Simulation summary

Bi24HfGeO40 (P23) was studied in HSEsol, where its calculated E_g (with SOC) equals 3.16 eV, its mass density equals 9.49 g/cm^3 and its ΔE vs. competing phases equals 16 meV per atom.